Calculated properties

Na₅W₁₄O₄₄ in P1̄, no. 2 by r2SCAN+U => mean Bader charge (Na) 0.91 e, mean Bader charge (W) 3.17 e, mean Bader charge (O) -1.11 e
HfPdAl in Pnma by r²SCAN => mean Bader charge (Hf) 1.61 e, mean Bader charge (Pd) -3.00 e, mean Bader charge (Al) 1.39 e
CaMnTe2 in P-3m1 by r2SCAN+rVV10 => mean Bader charge (Ca) 1.44 e, mean Bader charge (Mn) 1.03 e, mean Bader charge (Te) -1.24 e
YMg₄Al₂ in Cmmm, no. 65 by r²SCAN => mean Bader charge (Y) 1.57 e, mean Bader charge (Mg) 0.94 e